Si_3≡Si• near SiO2 on Si0.75Ge0.25(001) strained to the Si lattice, 0.8 Å into the Si0.75Ge0.25 from interface 2, total charge 0, reaction: Si• + H2 → Si-H + H by r2SCAN (remark: one path at one site in one model; an end point may not be fully relaxed; the same calculation in HSE06 missed its lab check) -> reaction energy from separated reactants to separated products 1.29 eV
amorphous Ga-Zn oxide (Ga:Zn = 5:1), O atom (neighbours Ga at 1.84 Å (which has 3 O), Ga at 1.86 Å (4 O), Zn at 2.04 Å (5 O); 3.13 Å from the defect) at an O vacancy holding one H (charge 0; as H on metal; the missing O was bonded to 3 Ga; nearest metals Ga at 1.5 Å, Ga at 2.9 Å, Ga at 3.1 Å, Ga at 3.2 Å and Ga at 3.3 Å) by LAK on r2SCAN geometries (remark: not checked against measurements; a learned potential made the glass; this form is never the stable one in HSE06) -> isotropic ¹⁷O hyperfine coupling -57.5 MHz, principal ¹⁷O hyperfine value (smallest in size) -44.0 MHz, principal ¹⁷O hyperfine value (middle in size) -44.5 MHz, principal ¹⁷O hyperfine value (largest in size) -84.1 MHz
Cu(P(CH3)3)(acac) adsorbed on Al-terminated θ-CuAl2(001) precovered with 1.6 acac per nm², 1.83 nm² cell, acac: acetylacetonate by r2SCAN+rVV10//rev-vdW-DF2 (remark: the same calculation in rev-vdW-DF2 missed its lab check on clean surfaces; the surface itself rearranges; an adsorbed state may be short-lived; it may split as it lands) -> adsorption energy (negative if bound) -3.98 eV
TaSi2 (P6222), H migration by the interstitial mechanism by RPBE on rescaled r2SCAN geometries (remark: not checked against measurements) -> migration barrier for diffusion in three dimensions (without zero-point energy) 0.51 eV, migration barrier for diffusion in three dimensions (with zero-point energy from r2SCAN) 0.47 eV
Cl/Mo(110) at a coverage of 7.2 atoms/nm², recoil ejection of MoCl from the surface, outward normal recoil on the MoCl moiety as a whole, bridging ligands shared with neighbours included, surface coordination 10 Mo-Mo/1 Mo-Cl/2 Cl-Mo, Mo 1.90 Å down from the highest atom, 0.84 nm² surface cell, 0 K, 10.42 eV, one trajectory by r2SCAN molecular dynamics -> kinetic energy of the MoCl along the normal (at 148.44 fs) 1.08 eV, kinetic energy of the MoCl along the normal (at 197.56 fs) 0.57 eV, kinetic energy of the MoCl along the normal (at 255.61 fs) 0.35 eV
NH3 on the Sc/Si-terminated ScSi(010) surface (c < a < b setting) by detailed balance with unit sticking on rev-vdW-DF2 (remark: this method missed its lab check on binding energies) -> log10 of the desorption rate constant in s⁻¹ (200 °C) 4.5, log10 of the desorption rate constant in s⁻¹ (300 °C) 6.2, log10 of the desorption rate constant in s⁻¹ (400 °C) 7.4
amorphous In-Ga oxide (In:Ga = 1:5), O atom (bonded to 4 Ga; 2.24 Å from the defect) at an O vacancy (charge +2; the missing O was bonded to 3 Ga; nearest metals Ga at 1.6 Å, Ga at 2.0 Å, Ga at 2.1 Å, In at 2.9 Å and Ga at 3.6 Å) by r2SCAN (remark: such values missed their lab check; a learned potential made the glass) -> quadrupole coupling C_Q of ¹⁷O 3.92 MHz, field-gradient asymmetry η 0.67
aqueous conversion of [Hg(C3H4N2)2(H2O)2]²⁺ (roughly seesaw, singlet, ligand bound by 2 ring N, protonated at ring N ×2) to [Hg(C3H4N2)2(H2O)]²⁺ (T-shaped, singlet, ligand bound by 2 ring N, protonated at ring N ×2), balanced by liquid water; ligand, in any protonation state: imidazole by LC-ωPBE-D3(BJ)/SMD//B3LYP-D4 with no outer waters (remark: not checked against measurements) -> standard Gibbs energy change at 25 °C -7.5 kJ/mol
the aqueous cleavage of the Si-Ge bond of SiH2(GeH3)-GeH3 (a cluster model of SiGe) by HF2⁻, 4 further explicit waters, etchant at 1 mol/L, associative path by r2SCAN-D4/SMD//B3LYP-D4 (remark: this method missed its lab check; ωB97M-V's barriers for Ge and SiGe are far above those from measured etch rates) -> Gibbs energy barrier at 25 °C (largest rise from the reactants or any minimum reached first) 82.7 kJ/mol, log10 of the Eyring rate per bond in s⁻¹ (25 °C, 1 mol/L of etchant) -1.7
perovskite BaZrO3 with 1 Al_Zr and 1 Nb_Zr substitutions in 8 formula units, lowest arrangement found, stress-free, space group Pm-3m, pseudocubic axes a ≤ b ≤ c, single domain at 0 K and fixed strain by r2SCAN+rVV10 with PBEsol's Born charges and ε∞ (remark: this method missed its lab check) -> mean static permittivity 66.5, static permittivity along a 66.5, static permittivity along b 66.5, static permittivity along c 66.5
a shorted capacitor of wurtzite Al0.67Sc0.33N (0001) between W(110) electrodes, 8 cation planes thick, ordered alloy with zigzag chains of the rarer cation, bcc W strained to fit the film, abrupt single-domain model, with 1 N added for each outermost cation at its top interface, polarized toward the top interface by r2SCAN+rVV10 (remark: not checked against measurements; includes any change in the interface's reconstruction) -> energy change from the stoichiometric interface (relative to N2 at 0 K, uncorrected) -1.95 eV per N added
α-cristobalite SiO2(101) with 4.9 single silanols per nm², reaction Sn-O-H* + SiH(NMe2)3 → Sn-O-SiH(NMe2)2* + HNMe2 (next cycle's ligand exchange; following O-H* + SnCl4 → O-SnCl3* + HCl and then O-SnCl3* + H2O → O-SnCl2(OH)* + HCl and then O-SnCl2(OH)* + H2O → O-SnCl(OH)2* + HCl and then O-SnCl(OH)2* + H2O → O-Sn(OH)3* + HCl; the grafted Sn is bonded to one O and one OH of the surface), 1.63 nm² cell by transition-state theory on rev-vdW-DF2//r2SCAN+rVV10 (remark: r2SCAN+rVV10 missed its lab check on barriers; a lower path may exist; the barrier may be largely the molecule's release from another site; the starting surface has a lower form) -> log10 of the rate constant of crossing the barrier in s⁻¹ (from the adsorbed state, 100 °C) 6.0, log10 of the rate constant of crossing the barrier in s⁻¹ (from the adsorbed state, 200 °C) 7.5, log10 of the rate constant of crossing the barrier in s⁻¹ (from the adsorbed state, 300 °C) 8.4, log10 of the rate constant of crossing the barrier in s⁻¹ (from the adsorbed state, 400 °C) 9.1
boron arsenide (No. 216), sheared along [11-2] on the (111) plane with hydrostatic pressure held at 4 GPa, remaining stresses relaxed, stress and strain referenced to the hydrostatically compressed crystal by RPBE -> true shear stress (at 21% shear strain) 15.8 GPa, true shear stress (at 24.5% shear strain) 16.7 GPa, true shear stress (at 28% shear strain) 17.5 GPa, true shear stress (at 31.5% shear strain) 17.8 GPa, true shear stress (at 35% shear strain) 18.3 GPa, true shear stress (at 38.5% shear strain) 18.4 GPa
Al(111) clean surface, reaction GeH4 → GeH3* + H* (dissociative adsorption), 1.10 nm² simulation cell by transition-state theory on rev-vdW-DF2//r2SCAN+rVV10 (remark: r2SCAN+rVV10 missed its lab check on barriers) -> log10 of the rate constant of crossing the barrier in s⁻¹ (from the adsorbed state, 300 °C) 7.0, log10 of the rate constant of crossing the barrier in s⁻¹ (from the adsorbed state, 400 °C) 7.8
HZO (No. 7), interstitial O paired with a substitutional Si impurity at the Hf site, polar orthorhombic phase, Hf and Zr in alternate (001) planes, charge +1, spin 1/2, about C1 symmetry, nucleus: O with 1 O at 1.31 Å, 1 Hf at 2.28 Å and 1 Zr at 2.31 Å, 1.31 Å from the atom with the most spin by HSE06 (remark: this charge is never the stable one) -> isotropic ¹⁷O hyperfine coupling a -26.6 MHz, axial ¹⁷O hyperfine coupling b (A∥ = a + 2b) -57.7 MHz, quadrupole coupling eQVzz/h of ¹⁷O -15.3 MHz, field-gradient asymmetry η 0.85, net spin on the atom (in its Voronoi cell) 0.315 electrons, net s spin on the atom (in its PAW sphere) 0.005 electrons
IrSi (Pnma), MnP-type structure, axes b < a < c, in shear on (100) along [010], other stresses relaxed by r2SCAN -> strain normal to the plane (at 1.4% shear strain) 0.0 %, strain normal to the plane (at 3.5% shear strain) 0.1 %, strain normal to the plane (at 7% shear strain) 0.3 %, strain normal to the plane (at 10.5% shear strain) 0.6 %, strain normal to the plane (at 12.2% shear strain) 0.7 %, strain normal to the plane (at 14% shear strain) 0.7 %